Simulation summary

* KCrZrS4 (space group Pm, no. 6): r2SCAN meta-GGA bulk modulus K 37 GPa
* Nd2Ni2In (space group P4/mbm, no. 127): r2SCAN meta-GGA abs(CQ) for In 126 MHz, highest pure quadrupole resonance frequency of indium 21.1 MHz
* Sr3Mn2RhO9 (space group P-3m1, no. 164): r2SCAN+U bulk modulus under hydrostatic loading 166 GPa
* CaPd2Au5 (space group Pbam, no. 55): r2SCAN meta-GGA abs(CQ) for Pd 45.2 MHz, highest pure quadrupole resonance frequency of palladium 13.2 MHz
* Cu2Pt3O8 (space group P-1): r2SCAN shifted to the HSE06 gap theoretical offset of the absorption onset above the band gap 0.11 eV, direct absorption onset at α = 10 μm⁻¹ 2.45 eV, direct contribution to the absorption coefficient at 589 nm 0.00 per μm, ideal solar cell efficiency η (thickness L = 0.5 μm, direct absorption) 13.7 %
* Li2BaSiSe4 (space group I-42m, no. 121): r2SCAN+rVV10 ΔEf -1.42 eV per atom
* SrAgSb (space group P63/mmc): r2SCAN+rVV10 bulk modulus K 50 GPa
* LaPt2 (space group P6/mmm, no. 191): r2SCAN meta-GGA E_coh (SOC) 5.77 eV per atom
* Ru2NbGa (space group P4/mmm, no. 123): r2SCAN meta-GGA L* 80, a* value -2, CIE b* 1, CIELAB chroma C* 2
* ZrTe3O8 (space group Ia-3): r2SCAN meta-GGA mean Bader charge on zirconium atoms 2.76 e, mean Bader charge on tellurium atoms 2.43 e, mean Bader charge on oxygen atoms -1.26 e
* Sc3RuGa2AlGe2 (space group Amm2): r2SCAN meta-GGA ΔEf -0.80 eV per atom
* ScTaIr6 (space group P4/mmm, no. 123): r2SCAN meta-GGA bare Drude plasma energy 5.73 eV, lowest principal unscreened plasma frequency 5.67 eV, energy of the lowest-lying plasmon 13.89 eV, solar absorptance at zero transmittance 40 %, luminous transmittance of a 10 nm thick film 18 %, hyperbolic window width 0.00 eV